the reaction HCHO* → HCO* + H* on Mo(110) precovered with 8.9 Cl per nm², 1.12 nm² cell by harmonic transition-state theory on rev-vdW-DF2 (remark: this method missed its lab check on clean surfaces' barriers; the layer rearranges into a higher form than its reference, and a lower one may exist) -> log10(k<sub>1</sub>/s⁻¹), forward step, T = 200 °C 8.1, log10(k<sub>1</sub>/s⁻¹), forward step, T = 300 °C 9.0, log10(k<sub>1</sub>/s⁻¹), forward step, T = 400 °C 9.6, log10 of the reverse reaction rate per site in s⁻¹ at unit coverages and 300 °C 6.8
decomposition of adsorbed Mo((CH<sub>3</sub>)<sub>3</sub>CN)2 to Mo((CH<sub>3</sub>)<sub>3</sub>CN)* + (CH<sub>3</sub>)<sub>3</sub>CN* on the Si-terminated Mo<sub>5</sub>Si<sub>3</sub>(110) slab by harmonic transition-state theory on r2SCAN+rVV10//rev-vdW-DF2 (remark: the same calculation in rev-vdW-DF2 missed its lab check on barriers; no saddle, as the path falls straight to the products) -> log10(k<sub>1</sub>/s⁻¹), forward step, T = 200 °C 12.6, log10(k<sub>1</sub>/s⁻¹), forward step, T = 300 °C 12.5, log10(k<sub>1</sub>/s⁻¹), forward step, T = 400 °C 12.4, log10 of the reverse reaction rate per site in s⁻¹ at unit coverages and 300 °C 10.1
reaction Rh(MeCp)(chd)* → Rh(chd)* + (MeCp)* on Rh(211) precovered with 7.9 O per nm², 1.78 nm² cell, chd: 1,3-cyclohexadiene by harmonic transition-state theory on RPBE//rev-vdW-DF2 (remark: the layer rearranges into a higher form than its reference, and a lower one may exist; an adsorbate's ring lies on the surface, and has nearly left its metal; may be too fast, as any rise to the separated fragments isn't counted; the reactant is unbound in this method, so this means little) -> log10(k<sub>1</sub>/s⁻¹), forward step, T = 200 °C 12.8, log10(k<sub>1</sub>/s⁻¹), forward step, T = 300 °C 12.9, log10(k<sub>1</sub>/s⁻¹), forward step, T = 400 °C 13.0
reaction Ru(C2H5)Cp(CO)2* → Ru(C2H5)(CO)2* + (Cp)* on Ru(0001) precovered with 7.5 CO per nm², 1.59 nm² cell by harmonic transition-state theory on r2SCAN+rVV10//rev-vdW-DF2 (remark: the same calculation in rev-vdW-DF2 missed its lab check on clean surfaces' barriers; DFT didn't follow the whole path; may be too fast, as any rise to the separated fragments isn't counted) -> log10(k<sub>1</sub>/s⁻¹), forward step, T = 200 °C -1.6, log10(k<sub>1</sub>/s⁻¹), forward step, T = 300 °C 1.0, log10(k<sub>1</sub>/s⁻¹), forward step, T = 400 °C 2.9, log10(reaction probability per collision from the gas) at 300 °C, site blocking by the layer ignored 0.0
WOCl<sub>4</sub>* → WCl<sub>4</sub>* + O* on Si-terminated tetragonal WSi<sub>2</sub>(112) with 12.1 O/nm² preadsorbed, 1.24 nm² cell by harmonic transition-state theory on r2SCAN+rVV10//rev-vdW-DF2 (remark: the same calculation in rev-vdW-DF2 missed its lab check on clean surfaces' barriers; the surface itself rearranges; it may split as it lands; the barrier may be far too high, as the path may not begin at the reactant's lowest pose; the layer rearranges into a higher form than its reference, and a lower one may exist; may include a further rebuilding of the surface; may be too fast, as any rise to the separated fragments isn't counted) -> log10(k<sub>1</sub>/s⁻¹), forward step, T = 200 °C -7.8, log10(k<sub>1</sub>/s⁻¹), forward step, T = 300 °C -4.4, log10(k<sub>1</sub>/s⁻¹), forward step, T = 400 °C -2.1
the reaction AlH3(N(CH3)3)* → AlH2(N(CH3)3)* + H* on Al/Ni-terminated NiAl(110) precovered with 3.2 PF3 per nm², 0.94 nm² cell by harmonic transition-state theory on RPBE//rev-vdW-DF2 (remark: may be too fast, as any rise to the separated fragments isn't counted) -> log10(k<sub>1</sub>/s⁻¹), forward step, T = 200 °C 12.7, log10(k<sub>1</sub>/s⁻¹), forward step, T = 300 °C 12.8, log10(k<sub>1</sub>/s⁻¹), forward step, T = 400 °C 12.8, log10(reaction probability per collision from the gas) at 300 °C, site blocking by the layer ignored -0.3
reaction Ir(CH2CHCHCH2)(Cp)* → Ir(CH2CHCHCH2)* + (Cp)* on Ir(211) by harmonic transition-state theory on rev-vdW-DF2 (remark: this method missed its lab check on barriers; DFT didn't follow the whole path) -> log10(k<sub>1</sub>/s⁻¹), forward step, T = 200 °C 12.3, log10(k<sub>1</sub>/s⁻¹), forward step, T = 300 °C 12.4, log10(k<sub>1</sub>/s⁻¹), forward step, T = 400 °C 12.4, log10 of the reverse reaction rate per site in s⁻¹ at unit coverages and 300 °C -3.9
elementary step BH<sub>2</sub>N(C(CH<sub>3</sub>)(NCH<sub>3</sub>))(CH<sub>3</sub>)* → BH<sub>2</sub>* + Me-amd* on the (111) surface of copper, Me-amd: N,N'-dimethylacetamidinate by harmonic transition-state theory on r2SCAN+rVV10//rev-vdW-DF2 (remark: the same calculation in rev-vdW-DF2 missed its lab check on barriers; a lower, chelated state may have been missed) -> log10(k<sub>1</sub>/s⁻¹), forward step, T = 200 °C 2.3, log10(k<sub>1</sub>/s⁻¹), forward step, T = 300 °C 4.3, log10(k<sub>1</sub>/s⁻¹), forward step, T = 400 °C 5.7
the reaction Zr(Cp)* → Zr* + (Cp)* on Al-terminated D023-ZrAl3(110) by harmonic transition-state theory on optB88-vdW//rev-vdW-DF2 (remark: the same calculation in rev-vdW-DF2 missed its lab check on barriers) -> log10(k<sub>1</sub>/s⁻¹), forward step, T = 200 °C -13.4, log10(k<sub>1</sub>/s⁻¹), forward step, T = 300 °C -8.8, log10(k<sub>1</sub>/s⁻¹), forward step, T = 400 °C -5.6, log10 of the reverse reaction rate per site in s⁻¹ at unit coverages and 300 °C 8.1
the reaction SiF* + H* → HF* + Si* on Co/Si-terminated CoSi2(110) by harmonic transition-state theory on optB88-vdW//rev-vdW-DF2 (remark: the same calculation in rev-vdW-DF2 missed its lab check on barriers) -> base-10 logarithm of the per-site forward rate constant in s⁻¹ at 200 °C and unit coverages -11.5, base-10 logarithm of the per-site forward rate constant in s⁻¹ at 300 °C and unit coverages -7.2, base-10 logarithm of the per-site forward rate constant in s⁻¹ at 400 °C and unit coverages -4.1, log10 of the reverse reaction rate per site in s⁻¹ at unit coverages and 300 °C 6.4
the reaction SiH3CH3* → SiH2CH3* + H* on Si-terminated C54-TiSi2(111) precovered with 17.6 Ti per nm², 1.36 nm² cell by harmonic transition-state theory on rev-vdW-DF2 (remark: this method missed its lab check on clean surfaces' barriers; the program warned about an electronic state; an adsorbed state may be short-lived; it may split as it lands) -> log10(k<sub>1</sub>/s⁻¹), forward step, T = 200 °C 12.8, log10(k<sub>1</sub>/s⁻¹), forward step, T = 300 °C 12.8, log10(k<sub>1</sub>/s⁻¹), forward step, T = 400 °C 12.9
Al(CH<sub>3</sub>CH(CH<sub>2</sub>)CH<sub>3</sub>)* → Al* + CH<sub>3</sub>CH(CH<sub>2</sub>)CH<sub>3</sub>* on Al/Ru-terminated RuAl(110) by harmonic transition-state theory on optB88-vdW//rev-vdW-DF2 (remark: the same calculation in rev-vdW-DF2 missed its lab check on barriers) -> log10(k<sub>1</sub>/s⁻¹), forward step, T = 200 °C 3.0, log10(k<sub>1</sub>/s⁻¹), forward step, T = 300 °C 4.6, log10(k<sub>1</sub>/s⁻¹), forward step, T = 400 °C 5.8, log10 of the reverse reaction rate per site in s⁻¹ at unit coverages and 300 °C 7.2
reaction Al(CH<sub>3</sub>)* → Al* + CH<sub>3</sub>* on Al-terminated Ni<sub>2</sub>Al<sub>3</sub>(10-11) by harmonic transition-state theory on rev-vdW-DF2 (remark: this method missed its lab check on barriers; the barrier may be too low, as DFT didn't follow the whole path) -> log10(k<sub>1</sub>/s⁻¹), forward step, T = 200 °C 4.6, log10(k<sub>1</sub>/s⁻¹), forward step, T = 300 °C 5.9, log10(k<sub>1</sub>/s⁻¹), forward step, T = 400 °C 6.8, log10 of the reverse reaction rate per site in s⁻¹ at unit coverages and 300 °C 4.4
MoO<sub>2</sub>Br<sub>2</sub>(ads) → MoOBr<sub>2</sub>(ads) + O(ads) on MoSi<sub>2</sub>(112) (tetragonal, Si termination, H precoverage 7.3 nm⁻²), 1.24 nm² cell by harmonic transition-state theory on RPBE//rev-vdW-DF2 (remark: the surface itself rearranges; the layer rearranges into a higher form than its reference, and a lower one may exist; may be too fast, as any rise to the separated fragments isn't counted) -> log10(k<sub>1</sub>/s⁻¹), forward step, T = 200 °C 6.7, log10(k<sub>1</sub>/s⁻¹), forward step, T = 300 °C 7.8, log10(k<sub>1</sub>/s⁻¹), forward step, T = 400 °C 8.6, log10(reaction probability per collision from the gas) at 300 °C, site blocking by the layer ignored -4.2
Ni(CH<sub>2</sub>CHCH<sub>2</sub>)<sub>2</sub>* dissociation to Ni(CH<sub>2</sub>CHCH<sub>2</sub>)* and CH<sub>2</sub>CHCH<sub>2</sub>* on Ni–Si-terminated NiSi(111) with an adlayer of 7.8 Ni atoms nm⁻², 1.16 nm² cell by harmonic transition-state theory on r2SCAN+rVV10//rev-vdW-DF2 (remark: the same calculation in rev-vdW-DF2 missed its lab check on clean surfaces' barriers; an adsorbed state may be short-lived; the barrier may be far too high, as the path may not begin at the reactant's lowest pose; may be too fast, as any rise to the separated fragments isn't counted) -> log10(k<sub>1</sub>/s⁻¹), forward step, T = 200 °C 7.7, log10(k<sub>1</sub>/s⁻¹), forward step, T = 300 °C 8.6, log10(k<sub>1</sub>/s⁻¹), forward step, T = 400 °C 9.2
surface step CoH(PF<sub>3</sub>)<sub>4</sub>(ads) → CoH(PF<sub>3</sub>)<sub>3</sub>(ads) + PF<sub>3</sub>(ads) on Co/Si-terminated CoSi(100) with a preadsorbed PF<sub>3</sub> coverage of 2.6 nm⁻², 1.56 nm² cell by harmonic transition-state theory on r2SCAN+rVV10//rev-vdW-DF2 (remark: the same calculation in rev-vdW-DF2 missed its lab check on clean surfaces' barriers; the energy of spin polarization is rev-vdW-DF2's; an earlier saddle may be higher; the slab's lower magnetic state isn't used; may be too fast, as any rise to the separated fragments isn't counted) -> log10(k<sub>1</sub>/s⁻¹), forward step, T = 200 °C 12.6, log10(k<sub>1</sub>/s⁻¹), forward step, T = 300 °C 12.6, log10(k<sub>1</sub>/s⁻¹), forward step, T = 400 °C 12.6